DFT results

* CSe2 (No. 136), pressure: 6 GPa: rVV10 frequency of the lowest Γ-point optical mode (negative values denote imaginary frequencies) 62.13 cm^-1
* KSbF6 (No. 148), in the KUF6 lattice: HISS frequency of the lowest Γ-point optical mode (negative values denote imaginary frequencies) 34.60 cm^-1
* CuHgF5 (No. 12): SevenNet-0 (machine-learned potential) frequency of the lowest Γ-point optical mode (negative values denote imaginary frequencies) 73.16 cm^-1
* Rb2SCl4 (No. 139): AM05 frequency of the lowest Γ-point optical mode (negative values denote imaginary frequencies) 36.77 cm^-1
* CoCuSn6 (No. 148): r2SCAN frequency of the lowest Γ-point optical mode (negative values denote imaginary frequencies) 16.43 cm^-1
* MgZrIrIn (F-43m): SevenNet-0 (machine-learned potential) frequency of the lowest Γ-point optical mode (negative values denote imaginary frequencies) 73.33 cm^-1
* Ti5Ga (Cmmm): PBEsol frequency of the lowest Γ-point optical mode (negative values denote imaginary frequencies) 153.6 cm^-1
* Sr2Ca3Ni2 (No. 12): PET-OMat-S (machine-learned potential) frequency of the lowest Γ-point optical mode (negative values denote imaginary frequencies) 67.91 cm^-1